| Compound | System | Method | Remark | Result |
|---|---|---|---|---|
| polar o-HfO2 with 6.25% of the cations replaced by La and 1.56% of the O sites left vacant as compensation | (111) film, +1% biaxial strain, Hf30La2O63 SQS cell, homogeneous polarization switching with polar and spacer layers interchanged | DFT-r2SCAN | not checked against measurements | activation barrier for ferroelectric switching 55.6 meV per formula unit; energy of the switched state referenced to the as-built state, dopants staying on the same sites 21.7 meV per formula unit; half of the polarisation reversal 2P_s along the c-axis 41.2 μC/cm2 |
| B out-diffusion at the W(100) surface | B coverage 1.2 nm⁻², lowest-energy subsurface site (depth ≤ 2.15 Å) → lowest-energy adsorption site | BEEF-vdW + harmonic transition-state theory on rescaled rev-vdW-DF2 geometries and vibrations | not checked against measurements; a host atom moved far off its site; the saddle leads to a state with a displaced host atom | common logarithm of the first-order rate constant (s⁻¹) at 200 °C 5.1; common logarithm of the first-order rate constant (s⁻¹) at 300 °C 6.5; common logarithm of the first-order rate constant (s⁻¹) at 400 °C 7.5 |